Si vacancy with added H near the interface of HfO2/SiO2 on Si(001), 3.0 Å into the Si from interface 1, the upper (001) face of Si against SiO2 / hybrid DFT (HSE06) (remark: one site in one model; this method missed its lab check) / transition level above valence band of Si (+1/0) 0.18 eV / transition level above valence band of Si (0/-1) 0.76 eV
an O vacancy near the interface of Si4O5N2 on Si(001), 4.7 Å into the amorphous Si4O5N2 from interface 1 / DFT (r2SCAN) (remark: one site in one model; the defect moves or rebonds away from this site; its rebonding leaves an atom further out short of a bond; the same calculation in HSE06 missed its lab check) / transition level above valence band of Si (+1/0) 0.10 eV
a Si dangling bond (backed by two Si and one O) with Sb in place of the Si near the interface of HfO2 on Si(001), 0.6 Å into the Si from interface 2, the lower (001) face of Si against HfO2 / HISS (remark: one site in one model; a metastable level in HSE06; the same calculation in HSE06 missed its lab check) / transition level above valence band of Si (-1/-2) 1.39 eV
V_Si near the SiO₂/Si(001) interface, model 3, 3.4 Å into the Si from interface 1, at a site bonded to 4 Si / HISS (remark: one site in one model; a nearby site is lower; a lower state of another sort isn't counted; includes a wider rearrangement of the stack; the same calculation in HSE06 missed its lab check) / transition level above valence band of Si (0/-1) 1.13 eV
N vacancy with 2 H atoms added near the interface between Si₃N₄ and Si(001), 0.3 Å into the amorphous Si3N4 from interface 1 / DFT (r2SCAN) (remark: one site in one model; one charge is only metastable; the glass itself may hold the carrier; the passivant doesn't stay bonded at the defect; a nearby site is lower; a lower state of another sort isn't counted; includes a wider rearrangement of the stack; the same calculation in HSE06 missed its lab check) / transition level above valence band of Si (+1/0) 1.56 eV / transition level above valence band of Si (0/-1) -0.19 eV